First-principles data

1. hydroxylated (101) face of α-cristobalite SiO2 with 4.9 OH nm⁻² present as single silanols, band of the bend of OH bonded to Si (mixed with the Si-O stretch of OH bonded to Si; motion of the slab's own bonds; 3 modes per cell) at the reacting site after the step O-H* + HfBr4 → O-HfBr3* + HBr, 1.6 nm² cell: r2SCAN+rVV10 (remark: such values missed their lab check in r2SCAN+rVV10; the product may have lower forms; less sure, as it couples to atoms that were held) harmonic wavenumber (intensity-weighted mean) 875 cm-1